{"compound": "Ti2Ni2GeSi", "space_group": "Pmn21", "system": "(100) surface, 3.6 Å film", "method": "DFT-LDA", "average nearest-neighbor distance [Å]": 2.305, "film thickness (nucleus to nucleus) [Å]": 2.514, "minimum interatomic distance [Å]": 2.181}
{"compound": "Li4Cl3Br", "space_group": "R-3m", "system": "neutral Li vacancy (next to 6 Cl), 32-atom cell, from the pure elements", "method": "SevenNet-l3i5 (machine-learned potential)", "formation energy [eV]": 3.49}
{"compound": "Al2In3ScN6", "space_group": "Cm, no. 8", "system": "neutral In on the Al site (In_Al) (site 2 of 2), relative to the pure elements, supercell of 36 atoms", "method": "GGA-PBEsol", "formation energy [eV]": 2.59}
{"compound": "KLiTa2O6", "space_group": "R3", "system": "neutral Li-on-Ta antisite (site 1 of 2), 30-atom cell", "method": "GGA-PBEsol", "total spin moment per cell [Bohr magnetons]": 4, "maximum spin magnetic moment on a single atom [Bohr magnetons]": 0.824}